According to r2SCAN meta-GGA, CsCuHgF6 [Imma] has a hole eff. mass (b direction) of 1.2 m_e, a hole effective mass along [001] of 4.6 m_e and a hole effective mass along the a axis of 7.2 m_e.